Calculated properties

Substitutional Si on the Hf site in hafnium zirconate (Pc) (polar orthorhombic phase, Hf and Zr in alternate (001) planes, charge +1, spin 1/2, about C1 symmetry, nucleus: Zr with 7 O at 2.03 to 2.27 Å, 3.73 Å from the atom with the most spin) was studied in HSE06 hybrid DFT (remark: the isotropic part is numerically unsure by about 3 MHz; the isotropic part lacks core polarization), where its smallest-magnitude principal value of the ⁹¹Zr hyperfine tensor equals 1.53 MHz, its intermediate-magnitude principal value of the ⁹¹Zr hyperfine tensor equals 2.55 MHz and its largest-magnitude principal value of the ⁹¹Zr hyperfine tensor equals 2.73 MHz.